clean Si(111)-2×2 with adatoms, band of the Si-Cl stretch of Cl bonded to Si (2 modes per cell) at the reacting site after the step SiH2Cl2(g) → SiH2Cl* + Cl* (at an adatom and the nearest rest atom (bare Si and bare Si)), cell area 1.5 nm² by DFT (PBEsol) (remark: the product may have lower forms) -> harmonic wavenumber (intensity-weighted mean) 527 cm-1
monoclinic HfO2 (P21/c), Si on Hf's site next to interstitial N, charge +1, C1 symmetry, local vibrational mode: the 2nd highest of 4, mainly a stretch of O-Si by DFT (r2SCAN) (remark: its lab check passed, but had no case like this) -> harmonic wavenumber 974 cm-1, harmonic wavenumber (³⁰Si in place of ²⁸Si at the defect's Si) 963 cm-1, harmonic wavenumber (¹⁸O in place of ¹⁶O at an O 1.62 Å from the defect's Si) 951 cm-1
α-cristobalite SiO2(101) with a single-silanol density of 4.9 nm⁻², band of the bend of OH bonded to Si (mixed with the motion of the slab's own bonds; Si-O stretch of OH bonded to Si; 4 modes per cell) at the reacting site before the step O-H* + HfCp(NMe2)3 → O-Hf(C5H5)(NMe2)2* + HNMe2, cell area 1.6 nm² by rev-vdW-DF2 (remark: such values missed their lab check in r2SCAN+rVV10) -> harmonic wavenumber (intensity-weighted mean) 963 cm-1
β-Si3N4, O interstitial adjacent to Si-site P (O_i–P_Si), charge -1, Cs symmetry, local vibrational mode: the highest of 2 found about its light atoms, mainly a stretch of P-O by HSE06 at r2SCAN's lattice (remark: may lie within the host's longitudinal optical band) -> harmonic wavenumber 1195 cm-1
hydroxylated α-Al2O3(0001) with a bridging OH density of 15.3 nm⁻², band of the O-H stretch of hydrogen-bonded OH bonded to two Al and Hf (the higher in wavenumber of 2 such; one mode per cell) at the reacting site after the step O-HfCl3* + H2O → O-HfCl2(OH)* + HCl (earlier: HfCl4 binds at O-H and loses Cl as HCl), cell area 1.4 nm² by r2SCAN+rVV10 (remark: such values missed their lab check in r2SCAN+rVV10; the product may have lower forms) -> harmonic wavenumber 3430 cm-1, harmonic wavenumber with D in place of H 2497 cm-1
otherwise H-saturated Ge(110) surface, band of the antisymmetric deformation of GeH3 bonded to Ge (2 modes per cell) at the reacting site after the step GeH4(g) → GeH3* + H* (at two bonded surface atoms (bare Ge and bare Ge)), cell area 1.4 nm² by DFT (PBEsol) (remark: the product may have lower forms) -> harmonic wavenumber (intensity-weighted mean) 830 cm-1